Tl4InBr5 (100) [I4/m, #87] (5.2 Å film) was studied in vdW-DF3-opt1, where its electron affinity equals 3.1 eV.